{"formula": "LaV2Si2C", "sg": "P4/mmm, tetragonal", "case": "Pb incorporated on the Si sublattice (Pb_Si), 1 in 8", "xc": "LDA", "substitution energy [eV]": 1.9}
{"formula": "Al6Ge5 (aluminum germanide)", "sg": "R-3c, rhombohedral", "case": "Sn incorporated on the Ge sublattice (Sn_Ge) (6-fold site), 1 in 20", "xc": "PBEsol", "substitution energy [eV]": 0.4}